DFT results

formula, symmetry, method, largest linear electro-optic coefficient [pm/V], largest product of the cubed refractive index and the Pockels coefficient [pm/V], highest n³r normalized by the relative permittivity in the field direction [pm/V]
low-cristobalite AlPO4, C2221, r2SCAN meta-GGA, 0.30, 0.96, 0.25